{"compound": "La2Mn4AlGa3C2", "space_group": "I4mm, tetragonal", "method": "GGA-PBEsol", "bulk modulus [GPa]": 145}
{"compound": "Zr4Cu", "space_group": "I4/mmm, tetragonal", "method": "MACE-MPA-0 (machine-learned potential)", "bulk modulus [GPa]": 97}
{"compound": "Gd3Rb2TlS6", "space_group": "C2/m, monoclinic", "method": "GGA-PBEsol", "bulk modulus [GPa]": 46}
{"compound": "LiMoCl6", "space_group": "R-3, rhombohedral", "method": "PET-OMat-S (machine-learned potential)", "bulk modulus [GPa]": 12}
{"compound": "TaNb3Mo3Pt", "space_group": "Pmmm", "method": "MACE-MPA-0 (machine-learned potential)", "bulk modulus [GPa]": 242}
{"compound": "TlGaSSe", "space_group": "C2/m, monoclinic", "method": "rVV10", "bulk modulus [GPa]": 26}
{"compound": "Cd3Mg2STe4", "space_group": "R3m, rhombohedral", "method": "GGA-PBEsol", "bulk modulus [GPa]": 41}
{"compound": "VCdBr4", "space_group": "C2/m", "method": "rVV10", "bulk modulus [GPa]": 25}
{"compound": "KAlSi", "space_group": "P-6m2", "method": "GGA-PBEsol", "bulk modulus [GPa]": 34}
{"compound": "Hf2InN", "space_group": "R-3m", "method": "GGA-PBEsol", "bulk modulus [GPa]": 153}
{"compound": "Y2H2O2SeS", "space_group": "Pm, monoclinic", "method": "SevenNet-0 (machine-learned potential)", "bulk modulus [GPa]": 53}
{"compound": "Hf3ZrO", "space_group": "Pm-3m, cubic", "method": "HSE", "bulk modulus [GPa]": 139}
{"compound": "RbMgH2F", "space_group": "P4/mmm, tetragonal", "method": "WC", "bulk modulus [GPa]": 43}
{"compound": "BeZn3S2Se2", "space_group": "R3m, rhombohedral", "method": "GGA-PBEsol", "bulk modulus [GPa]": 75}
{"compound": "SrPb3S4", "space_group": "Pm-3m, cubic", "method": "GGA-PBEsol", "bulk modulus [GPa]": 59}
{"compound": "Mg3BeSe2Te2", "space_group": "R3m", "method": "PET-OMat-S+D3(BJ) (machine-learned potential)", "bulk modulus [GPa]": 47}
{"compound": "CsLiMnTe2", "space_group": "I-4m2, tetragonal", "method": "SevenNet-0 (machine-learned potential)", "remark": "not the ground state", "bulk modulus [GPa]": 18}
{"compound": "TaSn3S5Se3", "space_group": "Pm, monoclinic", "method": "rVV10", "bulk modulus [GPa]": 33}
{"compound": "TaNb3Se8", "space_group": "R-3m, rhombohedral", "method": "rVV10", "bulk modulus [GPa]": 40}
{"compound": "HgZn5Te6", "space_group": "C222, orthorhombic", "method": "PET-MAD-S 1.6 (machine-learned potential)", "bulk modulus [GPa]": 46}
{"compound": "TiNi2Si", "space_group": "Fm-3m, cubic", "method": "GGA-PBEsol", "bulk modulus [GPa]": 210}
{"compound": "LaMn2AlGaC", "space_group": "P4mm, tetragonal", "method": "r²SCAN", "remark": "doubtful", "bulk modulus [GPa]": 108}
{"compound": "HfTi2N", "space_group": "Cmmm, orthorhombic", "method": "PET-OMat-S (machine-learned potential)", "bulk modulus [GPa]": 140}
{"compound": "NdTaSbO", "space_group": "P4/nmm, tetragonal", "method": "SevenNet-l3i5 (machine-learned potential)", "bulk modulus [GPa]": 96}